Simulation summary

compound  case  functional  remark  result
a-SiO2 (4.1 OH/nm²)  O atom (in a molecule with no bond to the surface; bonded to H and C; donating an H bond to O) of intact adsorbed HCOOH, coverage 0.69 × 10¹⁴ cm⁻²  r2SCAN+rVV10  one small patch, and a learned potential made the glass; the surface is metastable, as it has a lower form  internuclear distance of the oxygen-hydrogen bond 0.99 Å; internuclear distance of the oxygen-carbon bond 1.31 Å; H-bond distance between its own H and the accepting O atom 1.77 Å; height h above the top non-H atom of the adsorbate-free slab -0.7 Å
α-Al2O3 (0001) (hydroxylated, bridging OH: 15.3 nm⁻²)  surface O atom (bonded to H and 2 Al, and to Ga of the adsorbate; donating 2 H bonds to O; level with the adsorbate-free surface's top heavy atom) beside intact adsorbed GaMe, coverage 0.73 × 10¹⁴ cm⁻²  r2SCAN+rVV10  -  internuclear distance of the oxygen-hydrogen bond 0.98 Å; distance from O to its nearest bonded Al neighbour 1.85 Å; largest bonded O–Al distance 2.02 Å; interatomic distance of the O-Ga bond (substrate to adsorbate) 2.21 Å; shortest donated H-bond distance d(H···O) 2.05 Å